Computed values

bare, unpassivated (0001) surface of the α polymorph of Al<sub>2</sub>O<sub>3</sub>, C atom (in C4H10AlO; bonded to 3 H and Al, and to Al of the surface) of reacted AlMe2(OiPr) (split into C4H10AlO (on Al and O) and CH3 (on Al)), coverage = 0.73/nm2; r2SCAN ΔSCF on r2SCAN+rVV10 geometries (remark: not checked against measurements; other products may be lower); core-level C 1s binding-energy shift (relative to C bonded to 3 H and Al in gaseous AlMe2(OiPr)): 0.18 eV
wurtzite AlN [#186], O–Zr defect pair (O<sub>N</sub>–Zr<sub>Al</sub>), charge +1, spin 1/2, about Cs symmetry, nucleus: Al with 4 N at 1.87 to 1.90 Å, 3.3 Å from the atom with the most spin; hybrid DFT (HSE06) (remark: the isotropic part lacks core polarization); isotropic ²⁷Al hyperfine coupling a: 19.3 MHz; axial ²⁷Al hyperfine coupling b (A∥ = a + 2b): 1.49 MHz
Si–N bond cleavage by aqueous HF<sub>2</sub>⁻ in the silicon nitride cluster model Si(OH)<sub>3</sub>-NH<sub>2</sub>, 1 M etchant, no further explicit water, associative path; r2SCAN-D4/SMD//B3LYP-D4 (remark: this method missed its lab check; with so few waters the separated reactants lie too high, so the etchant seems too reactive); Gibbs energy of the reactant complex relative to the separated reactants (25 °C): -9.8 kJ/mol; Gibbs energy of the first transition state relative to the separated reactants (Si-F forms, 25 °C): 34.2 kJ/mol; Gibbs energy of the first intermediate relative to the separated reactants (adduct, 25 °C): 8.8 kJ/mol; Gibbs energy of the second transition state relative to the separated reactants (H transfer, 25 °C): 47.5 kJ/mol; Gibbs energy of the second intermediate relative to the separated reactants (adduct, 25 °C): -21.3 kJ/mol; Gibbs energy of the third transition state relative to the separated reactants (Si-N breaks, 25 °C): -11.3 kJ/mol
bare Ir(111), band of the antisymmetric C-H stretch of CH3 bonded to Si (6 modes per cell) at the reacting site before the step SiMe3* → SiMe2* + Me* (earlier: SiMe3(NMe2) dissociates at its bond to NMe2), 1.0 nm² cell; r2SCAN+rVV10 (remark: such values missed their lab check in r2SCAN+rVV10); harmonic wavenumber (intensity-weighted mean): 3070 cm-1; anharmonic wavenumber (Morse estimate): 2940 cm-1; harmonic wavenumber with D in place of H: 2269 cm-1
cubic Sc<sub>2</sub>O<sub>3</sub>, Zr–H defect pair (Zr<sub>Sc</sub>–H<sub>i</sub>), lowest-energy structure taken separately for each charge; hybrid DFT (HSE06) (remark: the pair may not be bound; not checked against measurements); transition level above valence band (0/-2): 5.48 eV; pressure coefficient of the transition level's height above the valence band (0/-2): 20 meV/GPa; pressure coefficient of the transition level's depth below the conduction band (0/-2): -11 meV/GPa
amorphous phase of In-Ga-Zn-O with 2:3:1 cation stoichiometry, random O atom, pristine; r2SCAN with a full core hole (remark: such values missed their lab check; a learned potential made the glass); onset of the O K-edge absorption (where the cross-section reaches 0.25 Mb, with 1 eV broadening, calibrated to ZnO's measured peak, mean over 64 sites): 532.24 eV; onset of the O K-edge absorption (where the cross-section reaches 0.25 Mb, with 1 eV broadening, calibrated to ZnO's measured peak, lowest of 64 sites): 530.45 eV; onset of the O K-edge absorption (where the cross-section reaches 0.25 Mb, with 1 eV broadening, calibrated to ZnO's measured peak, highest of 64 sites): 533.42 eV; scatter (1σ) of the onset of the O K-edge absorption (over 64 sites): 0.51 eV; onset of the O K-edge absorption (where the cross-section reaches 0.25 Mb, with 1 eV broadening, calibrated to ZnO's measured peak, mean over the 7 sites where it's bonded to 2 Ga and 1 Zn): 532.46 eV; onset of the O K-edge absorption (where the cross-section reaches 0.25 Mb, with 1 eV broadening, calibrated to ZnO's measured peak, mean over the 3 sites where it's bonded to 2 Ga and 2 Zn): 532.76 eV
a-GaZnO (Ga:Zn = 1:1), Zn atom (with a share of the trapped electrons; neighbours O at 1.91 and 1.99 Å; nearest metal Ga at 2.35 Å; 4.66 Å from the defect) at interstitial H (charge -1; as a hydroxyl; nearest metals Ga at 2.5 Å, Zn at 2.6 Å, Zn at 2.7 Å, Ga at 2.7 Å and Ga at 3.6 Å); DFT (r2SCAN) (remark: a learned potential made the glass; metals trap two of the electrons; includes a lasting rearrangement of the glass); gain of s electrons in the atom's sphere (relative to the same atom without the defect): 0.14
beta-Ga<sub>2</sub>O<sub>3</sub>, S replacing O, O site in a shell of 3 Ga, mean radius 1.91 Å, charge states +4 and +3 with net moments of 0 μB and 1 μB respectively, the +4 state being metastable; DFT (r2SCAN) (remark: it has rearranged away from the named sites; the same atoms are lower as another defect; one charge is never the lowest (negative U); such values missed their lab check); effective phonon energy (charge +4, along the +4/+3 configuration coordinate): 63 meV; effective phonon energy (charge +3, along the +4/+3 configuration coordinate): 29 meV
Si–Si hydrolysis of Si(SiH<sub>3</sub>)<sub>2</sub>F-SiH<sub>3</sub> (silicon cluster model, aqueous, H<sub>3</sub>PO<sub>4</sub>-assisted), with 3 extra explicit water molecules and 1 M etchant, via an associative route other than the lowest route identified; LC-ωPBE-D3(BJ)/SMD//B3LYP-D4 (remark: this method missed its lab check); Gibbs energy barrier at 25 °C (largest rise from the reactants or any minimum reached first): 129.0 kJ/mol
water-induced Si–Si bond scission in the SiF<sub>3</sub>-SiH<sub>2</sub>OH cluster model of silicon in aqueous solution, extra explicit H2O: 3, medium: pure water, mechanism: associative; PBE0-D3(BJ)/SMD//B3LYP-D4 (remark: this method missed its lab check; the change with temperature is unreliable); log10 of the Eyring rate per bond in s⁻¹ (80 °C, in pure water): -2.2; log10 of the Eyring rate per bond in s⁻¹ (160 °C, in pure water): -0.9
intermediate in the gas-phase protonolysis reaction Ta(NH<sub>2</sub>)I<sub>4</sub> + NH<sub>3</sub> → Ta(NH<sub>2</sub>)<sub>2</sub>I<sub>3</sub> + HI, singlet electronic state, H still bonded to N and Ta newly bonded to N, no other reacting bonds present; ωB97M-V//ωB97X-D3(BJ) (remark: not checked against measurements); enthalpy at 298 K relative to the separated reactants: -3.3 kJ/mol
SiO<sub>2</sub>(101) (α-cristobalite, single SiOH: 4.9 nm⁻²), Cl atom (in ClSb; bonded to Sb; accepting an H bond from O) of the adsorbed product of the step O-SbCl2* + H → O-SbCl* + HCl (earlier: SbCl3 binds at O-H and loses Cl as HCl), coverage = 0.61/nm2; PBEsol ΔSCF on r2SCAN+rVV10 geometries (remark: its lab check passed, but had no case like this; the product may have lower forms; less sure, as electrons probably drifted into a level that the hole pulls down); core-level Cl 2p3/2 binding energy (from the vacuum level of the adsorbate-free surface, calibrated to one measured line): 204.94 eV
Mo<sub>2</sub>N [#141], freestanding (100) thin film (t = 0.85 nm), conduction along [010] at 300 K, 4 atomic planes thick; RPBE on rescaled r2SCAN geometries (remark: not checked against measurements); ballistic conductance per width (Fermi level shifted by -0.2 eV): 9.02 G₀/nm; ballistic conductance per width (Fermi level shifted by -0.1 eV): 6.74 G₀/nm; ballistic conductance per width (Fermi level shifted by +0.1 eV): 6.38 G₀/nm; ballistic conductance per width (Fermi level shifted by +0.2 eV): 7.11 G₀/nm
pyrrole adsorbed on Si(111), with one H on each top Si atom, molecular adsorption, coverage 0.87 nm⁻²; HSE06-D3//r2SCAN+rVV10 (remark: not checked against measurements); adsorption energy (negative if bound): -0.40 eV
Fe_2 cluster on the clean GaAs(110) surface, most favorable adsorption geometry found, cluster unreacted with the surface; DFT (PBEsol) (remark: the same calculation in r2SCAN+rVV10 missed its lab check; an atom lies within the surface; rests on an intact structure that is metastable against reacting with the surface; a cluster changed between flat and heaped in this method; the flat form isn't level); binding energy per atom against isolated adatoms (positive if bound): 0.49 eV; energy to detach one atom as an isolated adatom: 0.97 eV; energy per atom relative to the bulk metal: 1.66 eV; binding energy per atom against free atoms (positive if bound): 3.99 eV
a-InZnO (In:Zn = 1:2), sample 3, generated by quenching, no defect introduced; r2SCAN ΔSCF (remark: such values missed their lab check; a learned potential made the glass); change in the mean binding-energy difference O 1s less In 3d (relative to crystalline In2O3): -0.01 eV; change in the mean binding-energy difference O 1s less Zn 2p (relative to crystalline ZnO): -0.45 eV
baddeleyite (ZrO<sub>2</sub>), interstitial C atom, total magnetic moment 0 μB for q = +4 and 1 μB for q = +3, metastable configuration at q = +3; HISS (remark: one charge is never the lowest (negative U); the host also self-traps holes; such barriers missed their lab check, and real ones can be far lower); classical capture barrier from the configuration-coordinate curves (hole capture at charge +3): 0.26 eV; Marcus capture barrier (hole capture at charge +3): 0.34 eV
Ta(110) with 7.3×10¹⁴ F/cm² on its terrace, etch step *TaF2 + *F → TaF3(g) (the Ta is an adatom, and takes F from the terrace), surface area of 1.23 nm² per cell; r2SCAN+rVV10 (remark: not checked against measurements); activation barrier: 1.08 eV; reverse barrier (from an intermediate): 0.56 eV
amorphous phase of In-Ga-Zn-O with 5:1:6 cation stoichiometry, O atom (bonded to 2 In and 1 Ga; 3.07 Å from the defect) at an O vacancy (charge 0; the missing O was bonded to 2 In and 2 Zn; nearest metals In at 1.8 Å, In at 1.9 Å, Zn at 2.0 Å, Zn at 2.6 Å and Ga at 3.7 Å); LAK on r2SCAN geometries (remark: such values missed their lab check; a learned potential made the glass); quadrupole coupling C_Q of ¹⁷O: 4.29 MHz
gaseous NiO(OH), name: hydroxooxonickel; binary-encounter-Bethe (BEB) theory on G0W0 levels//ωB97X-D3(BJ) (remark: not checked against measurements); peak total electron-impact ionization cross section: 7.12 Å²; electron energy at the peak of the ionization cross section: 110 eV
wurtzite GaN [P63mc], Sb on Ga's site, charge +1, 1 unpaired electron, no free-carrier scattering, averaged over directions; PBEsol (partly with r2SCAN force constants) + T-matrix and Boltzmann transport (remark: the same calculation in r2SCAN missed its lab check on dopants that give free carriers; the defect's scattering is probably a little low; leaves out scattering by the defect's spin or reorientation; rough, as it's largely extrapolated to long waves); lattice thermal conductivity at 300 K (1e21 defects/cm³): 22.2 W/(m K)
monoclinic (P21/c) Hf0.5Zr0.5O2 with Eu on 6.25% of the cation sites and compensating vacancies on 1.56% of the O sites, stress-free, one quasi-random Hf15Zr15Eu2O63 cell; HSE06 on r2SCAN+rVV10 geometries (remark: not checked against measurements; 4f levels left out); calculated band gap (counting any defect levels): 5.08 eV
F_O in amorphous In-Ga-Zn-O (In:Ga:Zn = 2:1:2), at an O site with original Zn–O bonds of 2.00 and 2.10 Å and In–O bonds of 2.15 and 2.18 Å; hybrid DFT (HSE06) (remark: a learned potential made the glass; not checked against measurements; one site in one model; includes a lasting rearrangement of the glass); transition level below conduction band (+1/-1): -1.46 eV
the reaction Al(acac)(CH3)* → Al(CH3)* + acac* on Ru(10-11), acac: acetylacetonate; r2SCAN+rVV10//rev-vdW-DF2 (remark: this method puts whole depositions too far uphill); reaction energy (each species adsorbed separately): 0.22 eV